Rh2In3 (0001) surface (space group P-3m1, No. 164), 5.5 Å slab
functional: r²SCAN
electronic density of states near the Fermi level (within about 0.2 eV): 0.461 states/eV per atom

L12 CrPt3 (space group Pm-3m, No. 221), Zn_Cr, substituted fraction x = 1/8
functional: HSE
electronic density of states near the Fermi level (within about 0.4 eV): 0.738 states/eV per atom
spin polarization near the Fermi level: 27.36 %
total spin moment ms of the cell: 23.01 μB
highest spin moment of any atom: 3.442 μB

Cd4SSe2Te (space group Amm2, No. 38)
functional: r2SCAN+rVV10
calculated E_gap: 0.57 eV

thortveitite-type In2Si2O7, Co_In, substituted fraction x = 1/6
functional: RS-DDH
calculated largest eigenvalue gap in the neighborhood of the Fermi level: 4.378 eV
calculated HOMO-LUMO energy gap ΔEHL: 4.378 eV
total spin moment ms of the cell: 4 μB
highest spin moment of any atom: 3.266 μB

Zr2GaB (space group R-3m, No. 166)
functional: GGA-PBEsol
mean atomic volume: 17.2 Å^3/atom

TiIrZn2 (110) surface (space group F-43m, No. 216), 12.9 Å slab
functional: r²SCAN
average nearest-neighbor distance: 2.572 angstrom
separation of the film's two opposite outermost atomic planes: 11.44 angstrom
shortest interatomic distance: 2.493 angstrom

NiWO4 (space group P2/c), Sc substituting for W, 1 in 4
functional: GGA-PBEsol
remark: not the ground state
substitutional energy: -0.38 eV

Ta2Nb2CN3 (space group P-3m1), O substituting for N (next to 6 Ta), 8.33% O
functional: SOGGA
electronic density of states near the Fermi level (within about 0.4 eV): 0.346 states/eV per atom

Zr3Rh2PdAl2In (space group Amm2, No. 38)
functional: GGA-PBEsol
incompressibility: 150 GPa

Ga7As5Sb2 (space group R3m, No. 160)
functional: PET-OMat-S+D3(BJ) (machine-learned potential)
Voigt–Reuss–Hill shear modulus: 35.42 GPa
aggregate Young's modulus Y (VRH): 88.71 GPa
C11: 112.4 GPa
C12: 35.88 GPa
C13: 29.55 GPa
C33: 122.4 GPa

BaAu3Ge (space group I4mm, No. 107)
functional: v2-sregTM
calculated E_gap: 0.00 eV

Co4Ni3 (100) surface (space group Immm, No. 71), 3.6 Å slab
functional: r²SCAN
electronic density of states near the Fermi level (within about 0.2 eV): 0.794 states/eV per atom
spin polarization near the Fermi level: -66.99 %
highest spin moment of any atom: 2.139 μB

Rh3GeBi2 (space group Cm, No. 8), Cd_Bi, substituted fraction x = 1/12
functional: HSE
substitutional energy: 0.54 eV

Sr2LaRh4Sb3 (space group P-4m2)
functional: r2SCAN-L
electronic density of states near the Fermi level (within about 0.4 eV): 0.652 states/eV per atom

ZrAgAl (10-10) surface (space group P-62m, No. 189), 11.7 Å slab
functional: r²SCAN
surface energy γ: 1.87 J/m²

Cu8In3Sn (space group Cm, No. 8), V_In× (next to 12 Cu, 1 In and 3 Sn), 36-atom cell, chemical potentials of the pure elements
functional: GGA-PBEsol
formation enthalpy: 0.55 eV

full-Heusler Co2FeAl, vanadium at the Al position, 12.5% V-doped
functional: DFT-LDA
electronic density of states near the Fermi level (within about 0.4 eV): 0.849 states/eV per atom
spin polarization near the Fermi level: -41.46 %
total spin moment ms of the cell: 39.75 μB
highest spin moment of any atom: 2.664 μB

Ta4NbC4 (space group I4/m), (001) surface, 8.9 Å film
functional: rMS-RPBEl
E_vac − EF: 3.49 eV

Cu2I3 (010) surface (space group Cc, No. 9), 6.1 Å slab
functional: r²SCAN
surface energy γ: 0.16 J/m²

scheelite-type SrMoO4 (space group I4_1/a, No. 88), Mg_Sr, substituted fraction x = 1/4
functional: r²SCAN
substitutional energy: 2.59 eV

Pb2ZrTiO6 (space group Pmm2, No. 25), F_O (next to 2 Ti), 8.33% F-doped
functional: r²SCAN
total spin moment ms of the cell: 0.999 μB
highest spin moment of any atom: 0.798 μB

epsilon-HFeO2 (100) surface, 8.3 Å slab
functional: GGA-PBEsol
remark: doubtful
VBM depth below vacuum: 5.57 eV

K2MgH4 (100) surface (space group I4/mmm, No. 139), 10.0 Å slab
functional: r2SCAN+rVV10
E_vac − E_CBM: 0.62 eV

Cs2PbCl2At2 (100) surface (space group I4/mmm, No. 139), 14.1 Å slab
functional: HSEsol
E_vac − E_CBM: 2.62 eV

MnPtRhPd6 (space group Cm, No. 8)
functional: HISS
remark: not the ground state
net magnetization: 0.95 μ_B/atom

InGa3AsBi3 (space group Pmm2, No. 25)
functional: BLYP
calculated E_gap: 0.00 eV

Ti3MoC4 (11-20) surface (space group R-3m, No. 166), 6.1 Å slab
functional: r2SCAN+rVV10
E_vac − EF: 3.84 eV

ZrCoGa (space group P-62m), (10-10) surface, 13.9 Å film
functional: r²SCAN
E_vac − EF: 4.07 eV

ordered W1.5Mo1.5Al (10-10) surface (space group R32, No. 155), 4.0 Å slab
functional: DFT-LDA
remark: doubtful: it includes the strain energy of another functional's geometry
surface energy γ: 3.20 J/m²

AlB2N3 (space group P-4m2, No. 115), Si_B (site 2 of 2), 25% Si-doped
functional: r²SCAN
a: 2.784 angstrom
c-axis length: 12.20 angstrom
average distance from the dopant site to its 4 nearest neighbors: 1.773 angstrom
ΔV_atom/V_atom: 8.469 %

HfCoGe (space group Pnma), (001) surface, 7.1 Å film
functional: HSE
calculated E_gap: 0.00 eV

Ni2Sn (11-20) surface (space group P6_3/mmc, No. 194), 8.5 Å slab
functional: MACE-MPA-0 (machine-learned potential)
surface energy γ: 1.20 J/m²